Task: estimate the DFT (r2SCAN) result for CoSe5 (P2/m).
Answer: bulk modulus K 48 GPa